SnGe7 in R3, +1.2% biaxial strain in the (0001) plane by PBE → density of states N(E) averaged over approximately E_F ± 0.2 eV 0.264 states/eV per atom, strain-induced change in total energy 1.732 meV/atom, average in-plane stress (tensile positive) 1.040 GPa
RuCo2Ni2Si10 in R-3m, -1% biaxial strain in the (0001) plane by SevenNet-l3i5 (machine-learned potential) → V/N 13.3 Å³ per atom